First-principles data

crystal & space group & system & functional & electron affinity [eV] & experimental value \\
\hline
BiSc$_{2}$Se (11-20) surface & R3m & 7.8 Å thick film & r²SCAN & 3.82 & - \\
KCuTe & - & (11-20) film, about 11 Å thick (on the ordered crystal's own axes), with Rb for the outermost K & HISS & 1.95 & - \\
FrLuSe$_{2}$ (11-20) surface & R-3m & 8.2 Å thick film & HSE06 & 1.92 & - \\
SeZn (010) surface & Pmmn & 6.1 Å thick film & WC & 3.90 & SeZn (cubic, F-43m): electron affinity = 4.09 eV \\